DFT results

r2SCAN+U run on PuBrF2 [Cmcm] finished: volume = 19.1 Å3/atom